Calculated properties

Task: estimate the r2SCAN+rVV10 result for the (101) surface of FeAuZn (P4/nmm) (11.3 Å film) (remark: doubtful).
Answer: spin polarisation near the Fermi level -29.67 %

Q: What does PBEsol give for YbFe2 (P63/mmc)?
A: The spin polarisation near the Fermi level is -30.42 % and the largest spin moment on one atom is 1.486 μB.

Task: estimate the BEEF-vdW result for a sheet of monoclinic FeTaTe₃ (No. 11) (2 layers) (remark: doubtful).
Answer: spin polarisation near the Fermi level 1.33 %

Task: estimate the r2SCAN result for a neutral Se vacancy (VSe) (next to 3 Co and 1 Cu) in tetragonal CuFeCo₄Se₈ (No. 119) (28-atom cell) (remark: not the ground state; doubtful).
Answer: spin polarisation near the Fermi level 0.91 % and net spin moment of the cell 9.038 μB